First-principles data

compound  symmetry  case  theory  result  lab value
HfGaAl  Imma  -  r2SCAN meta-GGA  modulus of elasticity in shear 96 GPa; Young's modulus E 231 GPa  -
Cs<sub>2</sub>CuPdCl<sub>5</sub>  P4/mmm  -  HSE06 hybrid DFT  computed E<sub>gap</sub> 0.91 eV  -
antifluorite rubidium sulphide  -  -  DFT (PBE)  mass per unit volume 2.81 g/cm3; energy above the convex hull of competing phases -402 meV atom⁻¹; cohesive energy E<sub>c</sub> 2.55 eV per atom  density = 2.91 g/cm³ (293 K), cohesive energy = 2.75 eV per atom (heats of formation)
Rb<sub>3</sub>Pt<sub>2</sub>Sc<sub>3</sub>S<sub>10</sub>  Cm  -  r2SCAN+rVV10  net magnetic moment μ 0.00 μB per atom  -
GdCo<sub>3</sub>Si<sub>2</sub>  P6/mmm  -  r2SCAN meta-GGA  cell volume per atom 13.5 Å^3/atom  -
KCuSe2  Pmmm  -  r2SCAN meta-GGA  net magnetic moment μ 0.00 μB per atom  -
antifluorite disodium telluride  -  -  DFT (PBE)  compression modulus 19 GPa  -
Ca3P2  I-42d  no spin  r2SCAN meta-GGA  computed E<sub>gap</sub> 1.57 eV  -